With revTPSS, we obtain for BaCuInH6 [No. 216] an electronic DOS in a window of about ±0.2 eV centered on the Fermi energy of 0.120 states/eV per atom.